Computed values

| Crystal | Case | Theory | Remark | Transition level above valence band of monolayer WSe2 (0/-2) [eV] | Transition level above valence band of monolayer WSe2 (-1/-2) [eV] |
|---|---|---|---|---|---|
| interstitial oxygen near the interface between amorphous HfO2 and monolayer WSe2 | 0.2 Å into the monolayer WSe2 from interface 1, bonded to 1 Hf + 1 Se at charge 0, bonded to 3 Hf at charge -2 | r²SCAN+rVV10 | one site in one model; one charge is only metastable; the defect moves or rebonds away from this site; not converged with the cell's size; its depth differs with its charge; the same calculation in HSE06 missed its lab check | -0.43 | -1.69 |